Calculated properties

Crystal	Symmetry	Case	Functional	Remark	Result
bixbyite indium sesquioxide	-	As_O defect, charge +2, spin 1/2, about C1 symmetry, nucleus: O with 4 In at 2.14 to 2.24 Å, 3.56 Å from the atom with the most spin	HSE06	this charge is never the stable one	¹⁷O A_iso -12.2 MHz; A_dip(¹⁷O) (A∥ = A_iso + 2A_dip) -5.54 MHz; e²qQ/h for ¹⁷O 1.63 MHz; asymmetry parameter η 0.47; integrated spin magnetization in the atom's Voronoi volume 0.037 electrons; atomic s spin population ρs (PAW sphere) 0.002 electrons
V_O with 2 added F near the a-La2O3/a-HfO2 interface	-	within non-crystalline HfO2, 0.5 Å from interface no. 1	r2SCAN	one site in one model; a lower structure may be missing; includes a wider rearrangement of the stack; its depth differs with its charge; not checked against measurements	dissociation energy into 2 separate interstitial F atoms 5.8 Å into amorphous HfO2 (positive if bound), Fermi level at the valence band maximum of amorphous La2O3 4.83 eV
α-Al2O3	R-3c	P on Al's site, charge -4, C1 symmetry, atom: the defect's P, with 2 O and 2 Al as neighbours	HSE06 at r²SCAN's lattice	-	highest single-atom vibrational wavenumber with all other atoms frozen 479 cm^-1
non-crystalline In–Ga–Zn oxide with [In]:[Ga]:[Zn] = 2:1:3	-	O atom (bonded to 3 In at 2.03 to 2.08 Å), sample 4, generated by quenching, no defect introduced	r2SCAN	such values missed their lab check; a learned potential made the glass	¹⁷O NMR quadrupolar coupling parameter C_Q 4.64 MHz; electric field gradient asymmetry parameter 0.23